Computed values

formation of SiIN(C(CH3)(NCH3))(CH3)* and I* from SiI2N(C(CH3)(NCH3))(CH3)* on the Si-terminated (011) facet of RhSi in the MnP structure (indexed with b < a < c) / harmonic transition-state theory on RPBE//rev-vdW-DF2 (remark: the saddle has no imaginary mode on a rigid slab) / log10 of the forward rate constant in s⁻¹ (200 °C): 12.5 / log10 of the forward rate constant in s⁻¹ (300 °C): 12.5 / log10 of the forward rate constant in s⁻¹ (400 °C): 12.5 / log10 of the backward rate constant in s⁻¹ (300 °C, per site at unit coverages): 5.9
fluorinated wurtzite ZnO(10-10), with 11.9 F per nm², reaction Zn* + 2 F* + 2 SiH4(g) → Zn vacancy + ZnH2(g) + 2 SiH3F(g) at a top Zn atom (originally bonded to 4 F and 1 O), 1.34 nm² cell / HSE06-D3(BJ)//r2SCAN+rVV10 (remark: r2SCAN+rVV10 missed its lab check on which materials etch; the surface is metastable, as it has a lower form) / overall reaction energy per atom removed: 1.38 eV
Mn-doped polar orthorhombic HfO2 (Pca2₁) with Mn on 9.38% of cation sites and charge-compensating vacancies on 4.69% of O sites, zero external stress, one Hf29Mn3O61 SQS supercell, one domain, index 1 for the long axis and 3 for the polar axis, pointing along P relative to fluorite / r2SCAN+rVV10 (remark: not checked against measurements; the polar phase is strongly distorted) / elastic constant C11: 320 GPa / elastic constant C22: 391 GPa / elastic constant C33: 405 GPa / elastic constant C23: 127 GPa / elastic constant C13: 98 GPa / elastic constant C12: 120 GPa
monoclinic HfO2, phosphorus substituting for oxygen, O site type: 3 × Hf at mean 2.08 Å, spin polarization 0 μB at q = +3 and 1 μB at q = +2, metastable minimum used for q = +3 / HISS (remark: it has rearranged away from the named sites; one charge is never the lowest (negative U); the host also self-traps holes; such values missed their lab check) / vertical emission energy if radiative (hole capture at charge +2): 1.30 eV / vertical photoionization energy (hole release from charge +3): 5.26 eV